First-principles data

crystal	functional	remark	adsorption energy from the free atom (negative if bound) [eV]
individual N atom on the (211) surface of Mo	DFT-PBEsol	not checked against measurements	-7.084